DFT results

| Formula | Case | Functional | Ga-O distance (bond to the leaving group) [Å] | Magnitude of the imaginary frequency [cm-1] | Ga-F distance (forming bond) [Å] | Angle between the forming bond and the bond to the leaving group [degrees] |
|---|---|---|---|---|---|---|
| the first transition state in the aqueous cleavage of the Ga-O bond of GaCl2(H2O)-OGa(OH)2(H2O) (a cluster model of Ga2O3) by HF | 3 further explicit waters, etchant at 1 mol/L, a path on which the metal first binds the new group; at this point: Ga-F forms | B3LYP-D4/C-PCM | 1.899 | 105 | 2.561 | 77 |